We ran PET-OMat-S (machine-learned potential) on ZnSn2 in C2/m (remark: doubtful: it relaxed to a cell whose proportions differ from the given one's by over 8%; without LO-TO splitting) and found that its highest Γ-point phonon frequency is 134 cm^-1.
We ran DFT (r2SCAN) on Na2HgBr3Cl in Amm2 and found that its static k value is 7.6.
We ran rVV10 on InGaSe3 in Cmc21 and found that its electron effective mass m* is 0.08 m_e.
We ran MS-B86bl on tetragonal CdCu2ZnO4 (cadmium copper zinc oxide) in P-42m and found that its heat of formation is -0.66 eV/atom.